First-principles data

## gaseous TiCl2(NMe2), name: dichloro(dimethylamido)titanium
binary-encounter-Bethe (BEB) theory on Hartree-Fock orbitals with an ωB97M-V threshold results
remark: not checked against measurements; its ionization threshold is unsure
total ionisation cross section σ_ion for 8 eV electrons: 0.00265 Å²
total ionisation cross section σ_ion for 10 eV electrons: 0.146 Å²

## amorphous Ga-Zn oxide (Ga:Zn = 5:1), O atom (of a hydroxyl; neighbours Ga at 1.85 Å (which has 4 O), Zn at 2.12 Å (4 O); H at 0.982 Å; 0.98 Å from the defect) at interstitial H (charge +1; as a hydroxyl; nearest metals Ga at 2.3 Å, Zn at 2.4 Å, Zn at 2.8 Å, Ga at 3.0 Å and Ga at 3.3 Å)
LAK ΔSCF on r2SCAN geometries results
remark: a learned potential made the glass; without the cell's charged background, about 0.2 eV higher per unit of positive charge
ΔEB(O 1s) with respect to the pristine-film O average: 1.23 eV

## alpha-Al2O3 (R-3c), C_{O}–C_{Al} pair, charge 0, spin 1/2, about C1 symmetry, nucleus: Al with 5 O at 1.83 to 1.98 Å and 1 C at 2.23 Å, 2.23 Å from the atom with the most spin
r2SCAN on HSE06 geometries results
²⁷Al CQ: 3.01 MHz
site spin magnetisation (Voronoi-cell integration): 0.024 electrons

## the reaction C2H5* → CH3CH* + H* on Al-terminated NiAl(100)
optB88-vdW//rev-vdW-DF2 results
remark: not checked against measurements
ΔE_rxn (species adsorbed separately): -0.20 eV

## a-InGaZnO4 at a low density of 5.24 g/cm³, O atom (neighbours Ga at 1.86 Å (which has 3 O), Zn at 1.99 Å (4 O), In at 2.09 Å (5 O); 2.78 Å from the defect) at an O vacancy (charge 0; the missing O was bonded to 2 Ga and 1 Zn; nearest metals Ga at 1.3 Å, Ga at 1.5 Å, Zn at 3.1 Å, Ga at 3.9 Å and In at 3.9 Å)
HSE06 on r2SCAN geometries results
remark: such values missed their lab check; a learned potential made the glass
C_Q(¹⁷O): 5.87 MHz
quadrupolar asymmetry: 0.29

## C_O near the a-Al2O3/a-InGa3Zn2O8 interface, 5.9 Å into the amorphous InGa3Zn2O8 from interface 1
r2SCAN results
remark: one site in one model; one charge is only metastable; includes a wider rearrangement of the stack; an unsure charge correction; the same calculation in HSE06 missed its lab check
+6/+4 CTL referenced to the VBM of amorphous InGa3Zn2O8: 2.75 eV

## amorphous SiO2 with 1.4 × 10¹⁴ free OH groups/cm², etch step (*O)2SiF2 + H2O(g) → (*O)SiF2(OH) + *OH (H2O breaking the Si-O back bond; once the site has reacted with 1 HF), at the Si that starts bonded to F at 1.58, F at 1.58, O at 1.59 and O at 1.61 Å, whose 1.61 Å bond breaks, 1.45 nm² cell
RPBE//r2SCAN+rVV10 results
remark: not checked against measurements; one patch of a glass that a learned potential made; one site of one small amorphous model; the surface is metastable, as it has a lower form
ΔE_ads prior to reaction (< 0 when bound): 0.17 eV
ΔE_rxn from isolated reactants to product: -0.45 eV

## Pt2Al3 (P-3m1), free-standing 0.62 nm diameter [0001] nanowire, 10 atoms per repeat, as Al6Pt4, 300 K, current along the wire
PBEsol on rescaled r2SCAN geometries results
remark: not checked against measurements
ballistic-limit conductance (chemical potential shift Δμ = -0.2 eV): 2.40 G₀
ballistic-limit conductance (chemical potential shift Δμ = -0.1 eV): 1.38 G₀
ballistic-limit conductance (chemical potential shift Δμ = +0.1 eV): 0.590 G₀
ballistic-limit conductance (chemical potential shift Δμ = +0.2 eV): 1.12 G₀